First-principles data

## PdPtNi6B4 in Amm2
DFT-HSE06 results
computed band gap: 0.00 eV

## intermetallic AgCu2Al (110) in P4mm, #99, slab thickness = 6.5 Å
DFT (LDA) results
remark: doubtful: the k-mesh, or the interpolation on it, may be too coarse
density of states within about 0.2 eV of the Fermi level: 0.335 states/eV per atom

## La3Bi2Te (lanthanum bismuth telluride) in P-3m1, #164, (11-20) face, slab thickness = 9.2 Å
r²SCAN+rVV10 results
surface energy: 1.03 J/m2

## Mg7Sc in Fm-3m, neutral Mg interstitial, 64-atom cell
DFT-HSE06 results
density of states within about 0.4 eV of the Fermi level: 0.571 states/eV per atom